Computed values

Ba2Mg2PbGe (space group Imma, orthorhombic) was studied in PBEsol, where its E_f equals -0.54 eV atom⁻¹.
The neutral point defect V_{Co} in HfCoNi4 (space group F-43m, cubic) (24-atom supercell) was studied in mBEEF, where its density of electronic states g(E) within roughly 0.4 eV on either side of the Fermi level equals 0.703 states/eV per atom, its near-EF spin polarization equals -28.49 %, its total magnetization of the cell equals 8.981 μ_B and its maximum site-projected spin moment equals 1.814 μ_B.
Vanadium incorporated on the Ta sublattice in a sheet of TaW2S4Se2 (1-in-5 replacement) was studied in HSE06 (remark: doubtful), where its total magnetization of the cell equals 1 μ_B.
RbCl2F (space group Cm, monoclinic) was studied in PBEsol, where its calculated widest gap in the density of states around EF equals 2.803 eV and its calculated energy of the lowest unoccupied state relative to the highest occupied state equals 2.803 eV.
The neutral point defect H_{i} in MgFeCr3AlO8 (space group R3m, rhombohedral) (28-atom supercell) was studied in r2SCAN (remark: not the ground state), where its maximum atomic displacement in the host lattice equals 0.675 Å.
The point defect Pd_{Se} (site 1 of 2) in γ-InSe (space group R3m, rhombohedral) (7.14% Pd-doped) was studied in DD-r²SCANH, where its calculated widest gap in the density of states around EF equals 1.745 eV and its calculated energy of the lowest unoccupied state relative to the highest occupied state equals 1.745 eV. Measurements on undoped InSe (γ, R3m) find a band gap of 1.25 eV (single crystal, 298 K, PL peak energy, exfoliated multilayer flake about 20 nm thick, photoluminescence).
Within r²SCAN+D3(BJ)-ATM, the point defect Y_{Sc} (12-fold site) in Sc4CSe3 (space group Cmmm, orthorhombic) (1-in-16 replacement) is found to have a density of electronic states g(E) within roughly 0.4 eV on either side of the Fermi level of 0.341 states/eV per atom.
The point defect Ni_{Ga} in Ti2GaN MAX phase (1-in-8 replacement) was studied in PBEsol, where its density of electronic states g(E) within roughly 0.4 eV on either side of the Fermi level equals 0.448 states/eV per atom.
The neutral point defect V_{La} in AuCu3-type LaSn3 (32-atom supercell) was studied in PBEsol, where its average outward displacement of the defect's nearest neighbors equals -0.144 Å and its maximum atomic displacement in the host lattice equals 0.144 Å.
Within SevenNet-0 (machine-learned potential), the point defect Zr_{Ti} in Ti2Nb3Ge3 (space group P6_3/mcm, hexagonal) (1-in-8 replacement) is found to have an energy of substitution of 0.47 eV.
Within r²SCAN+SOC, the point defect As_{S} (site 3 of 3) in Cu2HgSnS4 (space group Pmn2_1, orthorhombic) (6.25% As-doped) is found to have a calculated energy of the lowest unoccupied state relative to the highest occupied state of 0.000 eV.
Within HSE06, the point defect Mn_{Mg} in MgV2O4 (space group I4_1/amd, tetragonal) (1-in-4 replacement) (remark: not the ground state) is found to have a density of electronic states g(E) within roughly 0.4 eV on either side of the Fermi level of 0.000 states/eV per atom, a total magnetization of the cell of 21 μ_B and a maximum site-projected spin moment of 4.273 μ_B.
As substituting for Se (site 3 of 3) in Mg2CdSe3 (space group Cc) (5.56% As) was studied in optB88-vdW, where its total magnetization of the cell equals 0.999 μ_B and its maximum site-projected spin moment equals 0.280 μ_B.
The point defect As_{Si} (site 1 of 5) in VMo4Si10 (space group I4/mmm, tetragonal) (5% As-doped) was studied in HSE06, where its density of electronic states g(E) within roughly 0.4 eV on either side of the Fermi level equals 0.129 states/eV per atom.
Ag2In2SO3 (space group Pm, monoclinic) was studied in SevenNet-l3i5 (machine-learned potential), where its mean atomic volume equals 16.5 Å3/atom.
The (010) surface of MnZnF4 (space group P21/c) (9.6 Å film) was studied in MACE-MPA-0 (machine-learned potential) (remark: not the ground state), where its surface energy γ equals 0.46 J/m^2.
The (100) facet of SrMg2Sn2 (space group P4/nmm, tetragonal) (9.5 Å thick) was studied in MS-PBEl (remark: doubtful: it includes the strain energy of another functional's geometry), where its surface energy γ equals 0.59 J/m^2.
A freestanding sheet of Sn2O3 (space group R-3, rhombohedral) (1 monolayer) was studied in rVV10, where its CBM effective mass equals 0.85 m0.
Within TM, the (10-10) facet of Ra2SrPo3 (space group P-3m1, trigonal) (8.7 Å thick) (remark: doubtful: it includes the strain energy of another functional's geometry) is found to have a surface energy γ of 0.62 J/m^2.
The point defect Zr_{Au} in beta-Ti3Au (space group Pm-3n, cubic) (12.5% Zr-doped) was studied in BLYP, where its density of electronic states g(E) within roughly 0.4 eV on either side of the Fermi level equals 1.278 states/eV per atom.
Within HSE06, the neutral point defect Sc_{i} in ScPbIO6 (space group P312, trigonal) (27-atom supercell) is found to have a calculated widest gap in the density of states around EF of 1.089 eV, a calculated energy of the lowest unoccupied state relative to the highest occupied state of 1.067 eV, a total magnetization of the cell of 1 μ_B and a maximum site-projected spin moment of 0.145 μ_B.
Within HSE03, the point defect Sb_{Te} (site 2 of 3) in Hf2NbS3Te3 (space group P3m1, trigonal) (1-in-12 replacement) is found to have a density of electronic states g(E) within roughly 0.4 eV on either side of the Fermi level of 0.387 states/eV per atom.
The point defect Co_{Ni} in PdNiF6 (space group R-3, rhombohedral) (1-in-4 replacement) was studied in r2SCAN, where its cell length a equals 4.904 Å, its length of lattice vector c equals 13.51 Å, its average of the 6 shortest interatomic distances from the doping site equals 1.948 Å and its ΔV_atom/V_atom equals 0.776 %.
RuNi4Si10 (space group R-3m, rhombohedral) was studied in HSE06, where its density of electronic states g(E) within roughly 0.4 eV on either side of the Fermi level equals 0.191 states/eV per atom.
Within r2SCAN, the (11-20) facet of SrCaAg2As2 (space group P-3m1, trigonal) (8.9 Å thick) is found to have a calculated energy band gap of 0.37 eV.
The neutral point defect V_{Na} in CsNaC2 (space group Pbcm, orthorhombic) (32-atom supercell) was studied in LDA, where its total magnetization of the cell equals 0.999 μ_B and its maximum site-projected spin moment equals 0.082 μ_B.
Within r²SCAN+SOC, the point defect As_{Si} (site 1 of 2) in CaLaAgSi3 (space group Fmmm, orthorhombic) (1-in-12 replacement) is found to have a density of electronic states g(E) within roughly 0.4 eV on either side of the Fermi level of 0.359 states/eV per atom.
Within HSEsol, the (100) surface of CaPdAgSi2 (space group I-4m2) (8.4 Å film) is found to have a workfunction of 4.00 eV.
Within PBEsol, the point defect As_{S} (site 1 of 3) in HfSnS3Se (space group P-1, triclinic) (1-in-12 replacement) (remark: doubtful: it includes the strain energy of another functional's geometry) is found to have an energy of substitution of 1.81 eV.
The (110) facet of MgScRhZn (space group F-43m, cubic) (11.3 Å thick) was studied in PBEsol, where its surface energy γ equals 1.35 J/m^2.
Within PBEsol, TiW8 (space group I4/mmm, tetragonal) is found to have a density of electronic states g(E) within roughly 0.2 eV on either side of the Fermi level of 0.354 states/eV per atom.
Within HSE06, Cd4MnS4Se (space group I-4) is found to have a total magnetic moment per atom of 0.50 μB/atom.